Computed values

compound  case  functional  remark  reaction energy from total electronic energies [eV]  Gibbs free energy of reaction at 200 °C and 1 bar partial pressure of each gas [eV]  Gibbs free energy of reaction at 300 °C and 1 bar partial pressure of each gas [eV]  Gibbs free energy of reaction at 400 °C and 1 bar partial pressure of each gas [eV]
reaction Rh(Me-amd)(CO)2(g) + 5/2 O3(g) → Rh(s) + 2 HCN(g) + 3 CO(g) + 5/2 O2(g) + CH4(g) + 3/2 H2O(g)  Me-amd: N,N'-dimethylacetamidinate  r²SCAN+rVV10//rev-vdW-DF2  this method missed its lab check, putting depositions too far uphill  -4.72  -9.64  -10.59  -11.52
reaction 1/2 [IrCl3]2(g) + 1/2 SiH4(g) → Ir(s) + 1/2 SiHCl3(g) + 3/2 HCl(g)  -  r²SCAN+rVV10//rev-vdW-DF2  this method missed its lab check, putting depositions too far uphill  -3.28  -3.90  -4.03  -4.15
gas-to-solid reaction forming one MoSi₂(s) from Mo(C₆H₆)₂(g) and 4 Si₂Cl₆(g), with 2 C₆H₆(g) and 6 SiCl₄(g) as by-products  -  rev-vdW-DF2  this method missed its lab check, putting depositions too far uphill  -3.26  -5.05  -5.39  -5.72
reaction Ru(C2H5)Cp(CO)2(g) + CH3OH(g) → Ru(s) + 7/2 C2H4(g) + 3 CO(g)  -  r²SCAN+rVV10//rev-vdW-DF2  this method missed its lab check, putting depositions too far uphill  4.55  0.85  0.16  -0.52
the reaction 3 MoO2Br2(g) + 4 CO(g) → Mo(s) + 2 MoOBr3(g) + 4 CO2(g)  -  rev-vdW-DF2  this method missed its lab check, putting depositions too far uphill  -2.55  -1.41  -1.22  -1.05
reaction Ta(N(CH3)2)5(g) + 4 SiH2I2(g) → TaSi2(s) + 2 SiI4(g) + 5 HCN(g) + 13/2 H2(g) + 5 CH4(g)  -  RPBE//rev-vdW-DF2  this method missed its lab check, putting depositions too far uphill  3.48  -6.57  -8.37  -10.18
reaction Ni(Me-amd)2(g) + 2/3 Si3H8(g) → NiSi2(s) + 2 CH3NC(CH3)NCH2(g) + 11/3 H2(g)  Me-amd: N,N'-dimethylacetamidinate  r²SCAN+rVV10//rev-vdW-DF2  this method missed its lab check, putting depositions too far uphill  0.59  -2.10  -2.57  -3.05
reaction Co(acac)3(g) + 1/3 Si3H8(g) → CoSi(s) + 9/4 CH3CHCHC(CH3)O(g) + 15/4 CO(g) + 17/6 H2(g)  acac: acetylacetonate  r²SCAN+rVV10//rev-vdW-DF2  this method missed its lab check, putting depositions too far uphill  6.25  -0.03  -1.17  -2.31
reaction Cu(P(CH3)3)Cp(g) → Cu(s) + P(CH3)3(g) + 5/2 C2H2(g)  -  r²SCAN+rVV10//rev-vdW-DF2  this method missed its lab check, putting depositions too far uphill  5.20  3.07  2.68  2.29
reaction Ti(N(CH3)2)2Cl2(g) + 3/2 [AlI3]2(g) + 7/2 H2(g) → TiAl(s) + 2 AlCl(g) + 2 CH3NCH2(g) + 9 HI(g)  -  optB88-vdW//rev-vdW-DF2  this method missed its lab check, putting depositions too far uphill  16.34  10.66  9.63  8.61
the reaction Ti(N(CH3)2)2Cl2(g) + 3 Al(CH3)3(g) → Al3Ti(s) + 2 CH3NCH2(g) + 9/2 C2H6(g) + 2 HCl(g)  -  rev-vdW-DF2  this method missed its lab check, putting depositions too far uphill  1.75  -0.03  -0.40  -0.75